[rev-vdW-DF2//r²SCAN+rVV10] amorphous Si3N4 with 4.3 NH2 and 4.3 NH per nm², reaction [C4H10N]H* + Hf(NMe2)4 → [C4H10N]Hf(NMe2)3* + HNMe2 (Hf(NMe2)4 = tetrakis(dimethylamido)hafnium) at a full inhibitor layer of butylamine (bound by BuNH2 → C4H11N*; 1.7 per nm²), 1.16 nm² cell (remark: not checked against measurements; its edge-sharing tetrahedra may be unusually reactive; one patch of a glass that a learned potential made; other bonds change too; the slab has a lower form): reaction energy from the separated reactants to the adsorbed products = -1.15 eV, reaction energy between isolated reactants and isolated products = -0.74 eV
[r2SCAN] amorphous InGaZnO4 quenched at 3 K/ps, O atom (bonded to 4 In; 3.68 Å from the defect) at interstitial H (charge -1; as H on metal; nearest metals Zn at 1.6 Å, Zn at 1.7 Å, Ga at 2.7 Å, In at 2.9 Å and In at 3.3 Å) (remark: such values missed their lab check; a learned potential made the glass; usually not the lowest form at this charge): ¹⁷O C_Q = 2.92 MHz, η (EFG) = 0.30
[LDA] w-Al0.67Sc0.33N:B with B at 16.7% of cation sites, ε = -2% (biaxial), (0001) film, Al24Sc16B8N48 SQS supercell, collective wurtzite-to-wurtzite inversion via the layered-hexagonal geometry (remark: the same calculation in r2SCAN+rVV10 missed its lab check; real films switch at far lower fields): intrinsic switching field from the maximum slope of the energy path, forward = 30.6 MV/cm, backward-switching intrinsic E_c, from the steepest gradient of the energy–polarization path = 23.7 MV/cm
[transition-state theory on r²SCAN+rVV10] W(110) (clean surface), MoO2Cl2 adsorbed on a full inhibitor layer of (dimethylamino)trimethylsilane (bound by SiMe3(NMe2) → SiC5H14N* + ½ H2; 2.0 per nm²), 1.48 nm² surface unit cell (remark: not checked against measurements; with estimated vibrations): k_B T² d ln k_des/dT for molecular desorption at 400 °C = 1.82 eV, log10 of the desorption prefactor of the molecularly adsorbed species in s⁻¹ at 400 °C = 18.0, log10(k_des/s⁻¹) for molecular desorption at 250 °C = 0.5, log10(k_des/s⁻¹) for molecular desorption at 400 °C = 4.4, log10(k_des/s⁻¹) for molecular desorption at 550 °C = 6.9
[optB88-vdW//rev-vdW-DF2] CH3CH2CH2CH(ads) on Ni(111) (remark: the same calculation in rev-vdW-DF2 missed its lab check): formation energy relative to CH4(g) and H2(g) = 2.45 eV
[PBE0-D3(BJ)] the gas-phase reaction TeH(NEtMe) → Te + HNEtMe (remark: not checked against measurements; spin-orbit coupling is treated only roughly): heat of reaction at 298 K (ΔH, negative if exothermic) = 57.0 kJ mol⁻¹, ΔS(298 K, 1 bar) for the reaction = 125 J/(mol K)
[RPBE//rev-vdW-DF2] decomposition CH3N(CH)CHCHN(CH2)CH2* → CH3N(C)CHCHN(CH2)CH2* + H* over Ni-terminated δ-Ni2Si(100), indexed with b < a < c (remark: not checked against measurements): ΔE of reaction with adsorbates at infinite separation = 0.38 eV
[PBEsol] vacancy-compensated Sr-doped Pca2₁ ZrO2, Sr on 3.12% of cation sites and vacancies on 1.56% of O sites, (001) film, -2% biaxial strain, Zr31SrO63 SQS cell, single domain, axis 1 = long axis, axis 3 ∥ P (fluorite reference) (remark: not checked against measurements): stiffness matrix element C11 = 406 GPa, stiffness matrix element C22 = 352 GPa, stiffness matrix element C33 = 375 GPa, stiffness matrix element C23 = 135 GPa, stiffness matrix element C13 = 133 GPa, stiffness matrix element C12 = 183 GPa
[r2SCAN] hexagonal gallium nitride, N_i-N_i associate, charge +2, atom: N with 2 N at 1.29 to 1.37 Å and 1 Ga at 1.93 Å, part of the defect: ground-state q_Bader(N) = -0.29 e, N Bader charge variation ΔQ with respect to the perfect lattice = 1.32 e
[transition-state theory on r²SCAN+rVV10] amorphous SiO2 with 4.1 OH/nm², reaction Ru(acac)2(CO)2 → Ru(acac)2(CO)* + CO (Ru(acac)2(CO)2 = bis(acetylacetonato)dicarbonylruthenium), 1.45 nm² slab cell, gas phase at 10 Pa (remark: this method missed its lab check on sticking probabilities; one patch of a glass that a learned potential made; the slab has a lower form; with estimated vibrations): log10(net TOF / s⁻¹) at 150 °C, without competing reactions = -13.9, log10(net TOF / s⁻¹) at 250 °C, without competing reactions = -12.0, log10(net TOF / s⁻¹) at 350 °C, without competing reactions = -10.6, log10(net TOF / s⁻¹) at 450 °C, without competing reactions = -9.7
[HSE06] ZrSiO4 in I41/amd, P on Zr's site (remark: the host's gap may be too narrow; this method missed its lab check): charge-state transition level (+/−) referenced to the VBM = 2.73 eV, charge-state transition level (+/−) under the CBM = 3.72 eV
[RPBE//rev-vdW-DF2] cobalt monosilicide(310) surface in P2_13, outer planes as cut: Co/Si/Si/Co at depths of 0.0/0.1/0.3/0.5 Å (remark: not checked against measurements): surface formation energy = 1.8 J m-2